DFT results

r2SCAN on HSE06 geometries gives an In monovacancy in zinc-blende InP (space group F-43m) (charge -2, spin 1/2, about C3v symmetry, nucleus: In with 4 P at 2.56 Å, 6.36 Å from the atom with the most spin, mean of 3 alike) (remark: the isotropic part lacks core polarization; in a test radical the isotropic part was over 25% off the all-electron value) a ¹¹⁵In isotropic hyperfine constant of 5.17 MHz and a ¹¹⁵In dipolar hyperfine coupling T (A∥ = A_iso + 2T) of 3.40 MHz. DD-PBE0 on HSE06 geometries gives N on O's site next to Si on In's site in bixbyite In2O3 (space group Ia-3) (charge +3, spin 1/2, on the In site with 6 O at a mean 2.19 Å, about C1 symmetry, nucleus: In with 5 O at 2.09 to 2.31 Å, 3.56 Å from the atom with the most spin) (remark: the isotropic part lacks core polarization) a ¹¹⁵In isotropic hyperfine constant of -16.5 MHz and a ¹¹⁵In dipolar hyperfine coupling T (A∥ = A_iso + 2T) of -0.14 MHz. hybrid DFT (HSE06) gives N on the O site in monoclinic InGaZnO4 (space group P2/m) (Ga and Zn ordered in rows, charge +1, spin 1, on the O site with 2 Ga and 2 Zn at a mean 1.99 Å, about Cs symmetry, nucleus: In with 6 O at 2.14 to 2.21 Å, 4.59 Å from the atom with the most spin, mean of 2 alike) (remark: this charge is never the stable one; the isotropic part lacks core polarization) a ¹¹⁵In isotropic hyperfine constant of -12.2 MHz and a ¹¹⁵In dipolar hyperfine coupling T (A∥ = A_iso + 2T) of 0.60 MHz.